Calculated properties

1. monoclinic hafnium dioxide, lithium–calcium complex ($\mathrm{Li_{i}}$–$\mathrm{Ca_{Hf}}$), charge 0, spin 1/2, about C1 symmetry, nucleus: Ca with 7 O at 2.21 to 2.41 Å and 1 Li at 2.34 Å, part of the defect, 2.36 Å from the atom with the most spin: hybrid DFT (HSE06) (remark: this charge is never the stable one) quadrupole coupling eQVzz/h of ⁴³Ca -2.51 MHz, field-gradient asymmetry η 0.49, net spin on the atom (in its Voronoi cell) 0.009 electrons, net s spin on the atom (in its PAW sphere) 0.001 electrons, net p spin on the atom (in its PAW sphere) 0.003 electrons, net d spin on the atom (in its PAW sphere) 0.004 electrons